Simulation summary

AM05 predicts that C substituting for N (site 5 of 7) in In2Ga6N7Sb (Pm) (1 in 14) has a density of electronic states g(E) within roughly 0.4 eV on either side of the Fermi level of 0.083 states/eV per atom.

DFT (LDA) gives orthorhombic Ti2Rh4NiPd (Cmmm, orthorhombic) a density of electronic states g(E) within roughly 0.4 eV on either side of the Fermi level of 0.908 states/eV per atom.

DFT-PBEsol predicts that tetragonal Pd5PtAl2 (I4/mmm, tetragonal) has a density of electronic states g(E) within roughly 0.4 eV on either side of the Fermi level of 0.720 states/eV per atom, a G_Hill of 69.50 GPa, a Hill-averaged Young's modulus of 187.1 GPa, a Γ-point frequency of the computational cell's topmost phonon branch of 263.5 cm^-1, a ν (Hill average) of 0.346 and a longitudinal wave speed cL in a polycrystal of 5.098 km s⁻¹.

HSE12s gives a neutral C interstitial in Mo4Co3 (Cmmm) (28-atom cell) a density of electronic states g(E) within roughly 0.4 eV on either side of the Fermi level of 0.562 states/eV per atom.

DFT-r2SCAN gives monoclinic PtPd8As2 (C2/m, monoclinic) a density of electronic states g(E) within roughly 0.4 eV on either side of the Fermi level of 0.637 states/eV per atom.

HSEsol predicts that L11 PtCu (R-3m, rhombohedral) has a density of electronic states g(E) within roughly 0.4 eV on either side of the Fermi level of 0.294 states/eV per atom.

rVV10 predicts that the neutral point defect Sn_{Pb} (site 5 of 5) in trigonal Pb5SnS5Te (P3m1, trigonal) (supercell of 36 atoms) has a density of electronic states g(E) within roughly 0.4 eV on either side of the Fermi level of 0.054 states/eV per atom.

DFT-r2SCAN gives Ti2GaN (P63/mmc) a density of electronic states g(E) within roughly 0.4 eV on either side of the Fermi level of 0.411 states/eV per atom.

DFT-r2SCAN gives the point defect Zr_{Ti} (14-fold site) in tetragonal Ti5Si4 (P41212, tetragonal) (sublattice concentration 1/20) a density of electronic states g(E) within roughly 0.4 eV on either side of the Fermi level of 0.594 states/eV per atom.

SOGGA11 gives hexagonal Nb4Co3 (P6/mmm, hexagonal) a density of electronic states g(E) within roughly 0.4 eV on either side of the Fermi level of 1.169 states/eV per atom.

r2SCAN+D3(BJ) predicts that trigonal HfPt4Se10 (P-3m1, trigonal) has a density of electronic states g(E) within roughly 0.4 eV on either side of the Fermi level of 0.161 states/eV per atom.

DFT-HSE06 gives a neutral Al vacancy in Sc2Co3Al (R-3m) (24-atom cell) (remark: doubtful: the cells may be in different spin or electronic states, so their differences needn't come from the stated change) a density of electronic states g(E) within roughly 0.4 eV on either side of the Fermi level of 0.399 states/eV per atom.